monoclinic HfO2 (P21/c), N on O's site next to Nb on Hf's site, charge +1, spin 1/2, on the O site with 3 Hf at a mean 2.08 Å, about C1 symmetry, nucleus: O with 3 Hf at 2.04 to 2.13 Å, 2.79 Å from the atom with the most spin by r2SCAN on HSE06 geometries (remark: this charge is never the stable one) → atomic spin population (Voronoi partitioning) 0.028 electrons